{"formula": "amorphous In-Ga-O with In:Ga = 1:1", "case": "In atom (bonded to 7 O at 2.09 to 2.53 Å), defect-free, melt-quenched sample 4", "xc": "r²SCAN", "remark": "such values missed their lab check, which had only other elements; a learned potential made the glass", "¹¹⁵In NMR quadrupolar coupling parameter C_Q [MHz]": -186, "quadrupole asymmetry parameter η": 0.08}
{"formula": "monoclinic HfO2", "sg": "P21/c", "case": "Se on O's site, on the O site with 3 Hf neighbours at a mean 2.08 Å, net spin 1 μB at charge +1 and 0 μB at charge 0", "xc": "HISS + one-dimensional multiphonon theory with HSE06 coupling", "remark": "it has rearranged away from the named sites; one charge is never the lowest (negative U); the host also self-traps holes; from an extrapolated curve; such values missed their lab check badly, and real capture can be far faster", "direct multiphonon hole capture cross-section at 300 K, charge state 0 [cm²]": 6.4e-22}
{"formula": "nickel cluster (n = 6) on a bare AlN(10-10) substrate", "case": "adsorbed without reacting with the surface", "xc": "rev-vdW-DF2", "remark": "the same calculation in r2SCAN+rVV10 missed its lab check", "energy of the heaped or upright form less the flat-lying form [eV]": 0.06}
{"formula": "AbbA CbA-stacked antiparallel heterobilayer of SnS₂ on GaSe", "case": "site letters run upward, cations lowercase and anions uppercase, layers constrained to equal in-plane lattice constants", "xc": "rev-vdW-DF2", "remark": "not checked against measurements; sensitive to the choice of valence shells", "total energy relative to the AbbA BaC-stacked bilayer [meV per unit cell]": -4.36, "interlayer distance between facing atomic planes [Å]": 3.028}
{"formula": "gas-phase ion-pair formation e⁻ + Mo(NtBu)2Cl → Mo(NtBu)2⁺ + Cl⁻ + e⁻", "xc": "r2SCAN-D4//ωB97X-D3(BJ)", "remark": "not checked against measurements", "Eth (thermochemical, 0 K) [eV]": 7.38}
{"formula": "NiAs-type nickel antimonide", "xc": "HSE06", "remark": "not checked against measurements", "areal ballistic conductance for transport normal to the (0001) plane [×10¹⁵ S/m²]": 0.753, "areal ballistic conductance for transport normal to the (10-10) plane [×10¹⁵ S/m²]": 0.723, "areal ballistic conductance for transport normal to the (11-20) plane [×10¹⁵ S/m²]": 0.735, "areal ballistic conductance for transport normal to the (10-11) plane [×10¹⁵ S/m²]": 0.706, "average Sharvin conductance per unit area over all plane orientations [×10¹⁵ S/m²]": 0.712}
{"formula": "an extra Bi atom in organosilicate glass (SiCOH) with two methyl groups to three Si", "case": "charge -1, Fermi level at mid-gap, mean over cells' lowest sites", "xc": "r²SCAN", "remark": "not checked against measurements; the glass is a bond-switching model", "incorporation energy with respect to bulk Bi [eV]": 4.03, "solution energy relative to a free Bi atom [eV]": 1.75}
{"formula": "a-In–Ga–Zn–O with cation ratio In:Ga:Zn = 10:1:1", "case": "In atom (bonded to 5 O; 2.71 Å from the defect) at interstitial H (charge +1; as a hydroxyl; nearest metals In at 2.6 Å, In at 2.7 Å, In at 2.7 Å, Ga at 2.9 Å and In at 3.0 Å)", "xc": "LAK on r2SCAN geometries", "remark": "such values missed their lab check, which had only other elements; a learned potential made the glass", "¹¹⁵In NMR quadrupolar coupling parameter C_Q [MHz]": -188}
{"formula": "gamma′-Pt₃Al", "case": "structure optimized with r2SCAN", "xc": "r2SCAN + Boltzmann transport with a constant mean free path", "remark": "not checked against measurements; the lattice has imaginary phonons at 295 K in one or more functionals", "transverse orbital magnetoresistance ratio averaged over three axes for field times mean free path of 100 T nm [%]": 0.65, "transverse orbital magnetoresistance ratio averaged over three axes for field times mean free path of 1000 T nm [%]": 30, "ordinary (orbital) longitudinal magnetoresistance averaged over three axes at a field–mean-free-path product of 100 T nm [%]": 0.46, "ordinary (orbital) longitudinal magnetoresistance averaged over three axes at a field–mean-free-path product of 1000 T nm [%]": 21}
{"formula": "aqueous [Ti(PO4)(OH)3(H2O)]²⁻", "case": "distorted octahedral, singlet, ligand bound by 2 phosphoryl O; ligand, in any protonation state: phosphate", "xc": "ωB97M-V/SMD//B3LYP-D4 with no outer waters", "lowest Wiberg bond order from Ti to the ligand's phosphoryl O": 0.48, "highest Wiberg bond order from Ti to the ligand's phosphoryl O": 0.59, "lowest Ti–hydroxide bond order (Wiberg)": 0.86, "Ti–OH Wiberg bond order (highest value)": 0.92, "Ti–O(water) Wiberg bond order": 0.18}
{"formula": "single Mo adatom on Mo(110) with a 3:1 Mo:W mixed surface layer", "xc": "r2SCAN+rVV10", "remark": "the added element's arrangement is assumed", "nearest-neighbor Mo distance at the saddle point of the minimum-barrier hop [Å]": 2.34, "height above the topmost atom of the clean surface at the saddle point of the lowest-barrier hop [Å]": 1.82, "QTAIM (Bader) charge at the saddle point of the lowest-barrier hop [e]": -0.04, "magnitude of the adatom's Hirshfeld magnetic moment (spin only) at the easiest hop's transition state [μ_B]": 0.00}
{"formula": "clean (100)-oriented TiN surface", "case": "reaction Mo(cht)(CO)3 → C10H7MoO3* + H* (by C-H scission, on the surface's metal atoms; Mo(cht)(CO)3 = tricarbonyl(cycloheptatriene)molybdenum) at a full inhibitor layer of butanethiol (bound by BuSH → C4H9S* + ½ H2; 5.6 per nm²), less one molecule per cell,, 1.78 nm² periodic slab, gas held at 10 Pa", "xc": "transition-state theory on optB88-vdW//r2SCAN+rVV10", "remark": "not checked against measurements; from a constrained structure, not a true saddle; the final products' energy is unknown; the inhibitors move aside, over an unknown barrier; the reference layer relaxed to a lower form; with estimated vibrations", "log10 of net reaction events per site per second at 150 °C, disregarding competing reactions": -35.2, "log10 of net reaction events per site per second at 250 °C, disregarding competing reactions": -29.1, "log10 of net reaction events per site per second at 350 °C, disregarding competing reactions": -25.0}